Simulation summary

Al at the Σ11 (113)[1-10] symmetric tilt grain boundary in bcc Mo, one solute atom per 0.99 nm² / PBEsol (remark: the same calculation in r2SCAN missed its lab check) / lowest segregation energy, referenced to a substitutional site in bulk Mo (negative values favour segregation): -0.35 eV